Computed values

r²SCAN+rVV10 predicts that the etch step (*Ge)2GeCl2 + HCl(g) → (*Ge)GeCl3 + *GeH (HCl breaking the Ge-Ge back bond; once the site has reacted with 1 HCl) on (111)-oriented germanium in which every top surface atom carries one H atom (periodic slab with a lateral area of 1.25 nm²) has a d(Ge–Cl) of the new bond in the product of 2.19 Å and a d(Ge–H) of the new bond in the product of 1.53 Å.